Computed values

crystal	system	theory	result
Ta-for-Hf substitution at the (010)-plane 180° ferroelectric domain wall in o-phase (Pca2_1) Hf0.5Zr0.5O2	tetragonal pattern preserved, polar layers aligned, layered cation ordering alternating along c, charge state +1, defect at (0, 0, 0) in the nonpolar parent cell, one defect per 53 Å² of wall area	r²SCAN+rVV10	minimum Ta bond length at the lowest-energy domain-wall site 1.92 Å; AIM charge of Ta (Bader partitioning) at its optimal site at the domain wall 3.05 e; smallest Ta bond length, lower-energy domain 1.92 Å; Bader atomic charge of Ta in the domain where it is most stable 3.04 e
substitutional Ta_Ti at the 180° domain boundary on (100) in tetragonal BaTiO3	film lattice parameters a and b pinned to SrTiO3, defect charge +1, on site (0.5, 0.5, 0.5) of the non-polar prototype cell, one defect in every 65 Å² of wall plane	r²SCAN+rVV10	minimum Ta bond length at the lowest-energy domain-wall site 1.92 Å; AIM charge of Ta (Bader partitioning) at its optimal site at the domain wall 2.96 e; smallest Ta bond length, lower-energy domain 1.91 Å; Bader atomic charge of Ta in the domain where it is most stable 2.96 e
Ta in place of Hf paired with N in place of O at the 180° domain wall on (010) in polar orthorhombic (Pca21) Hf0.5Zr0.5O2	with the tetragonal pattern kept and the polar layers in register, cations ordered in planes that alternate along c, charge 0, defect at (0, 0, 0) and (0.25, -0.25, 0.25) of the non-polar parent's cell, 3-fold O site, one defect per 53 Å² of wall	r²SCAN+rVV10	minimum Ta bond length at the lowest-energy domain-wall site 1.94 Å; AIM charge of Ta (Bader partitioning) at its optimal site at the domain wall 2.95 e; minimum N bond length at the lowest-energy domain-wall site 1.96 Å; AIM charge of N (Bader partitioning) at its optimal site at the domain wall -1.66 e; smallest Ta bond length, lower-energy domain 1.92 Å; Bader atomic charge of Ta in the domain where it is most stable 2.92 e